DFT results

compound  space group  theory  remark  ΔH<sub>f</sub> [eV/atom]
ordered CdS<sub>0.2</sub>Te<sub>0.8</sub>  R3m  GGA-PBE  -  -0.46
AgCuNiSn  F-43m  GGA-PBEsol  -  0.03
CaEuAl<sub>8</sub>  Cmmm  GGA-PBE  -  -0.25
Mn<sub>3</sub>FeNi<sub>12</sub>  P4/mmm  PW91  doubtful: it includes the strain energy of another functional's geometry  -0.08